Computed values

Mg₂ZnCdW₄O₁₆ [No. 5]; GGA-PBEsol; volume 11.4 Å³ per atom